the TiF4/purge/Si2H6/purge sequence for thermal TiSi2 ALD on C54-TiSi2(111) with Si termination (doses: 10 Pa for 2 s then 100 Pa for 10 s, with 5 s purges) was studied in a mean-field microkinetic model on rev-vdW-DF2 (worse than guessing on published processes) (remark: this model missed its lab check; some by-products' volatility is assumed; saturation is unsure, as dense layers rebuild the surface; self-limited growth), where its net Si growth per cycle (300 °C) equals 1.2 atoms/nm² and its net Ti growth per cycle (300 °C) equals 0.58 atoms/nm².

thermal ALD of WSi2 on Si-terminated tetragonal WSi2(112) using W(CH3)6 and then SiH2I2 (doses: 10 Pa for 2 s then 100 Pa for 10 s, with 5 s purges) was studied in a mean-field microkinetic model on rev-vdW-DF2 (worse than guessing on published processes) (remark: this model missed its lab check; growth from the precursor alone may be false; the model has no sink for the precursor's carbon, so any that stays limits growth; some by-products' volatility is assumed; saturation is unsure, as dense layers rebuild the surface; no growth of WSi2, with solid C favoured; that may be false, as this functional puts deposition too far uphill; the precursor alone deposits more if its residues can form a compound), where its net Si growth per cycle (300 °C) equals 0.28 atoms/nm² and its net W growth per cycle (300 °C) equals 0.14 atoms/nm².

thermal-mode ALD of TaSi2, step 1 Ta(CH3)3Cl2, step 2 Si2H6, on the Si-terminated TaSi2(10-12) growth surface (doses: 10 Pa for 2 s then 100 Pa for 10 s, with 5 s purges) was studied in a mean-field microkinetic model on optB88-vdW//rev-vdW-DF2 (worse than guessing on published processes) (remark: this model missed its lab check; the model has no sink for the precursor's carbon, so any that stays limits growth; saturation is unsure, as dense layers rebuild the surface; no growth of TaSi2, with solid SiC favoured; that may be false, as this functional puts deposition too far uphill; not yet steady), where its net Si growth per cycle (100 °C) equals 0.00 atoms/nm², its net Ta growth per cycle (100 °C) equals 0.00 atoms/nm², its net Si growth per cycle (200 °C) equals 0.0064 atoms/nm², its net Ta growth per cycle (200 °C) equals 0.00 atoms/nm², its net Si growth per cycle (400 °C) equals 0.00 atoms/nm² and its net Ta growth per cycle (400 °C) equals 0.00 atoms/nm².